Simulation summary

Measurements on Ge (4-coordinated, Fd-3m) find a bulk modulus of 75 GPa. Within r2SCAN+rVV10, germanium (P2/m, #10) is found to have an incompressibility of 71 GPa.